{"formula": "hydroxylated α-cristobalite SiO2(101) (single silanols, 4.9 OH/nm²)", "case": "band of the bend of OH bonded to Si (the higher in wavenumber of 2 such; one mode per cell) at the reacting site before the step O-Ru(C5H5)* + H2O + H2O → O-Ru(OH)* + CpH + H2O (earlier: RuCp2 binds at O-H and loses Cp as CpH), cell area 1.6 nm²", "xc": "rev-vdW-DF2", "remark": "not checked against measurements", "absolute IR intensity A per cell (E-field perpendicular to the surface) [km/mol]": 31}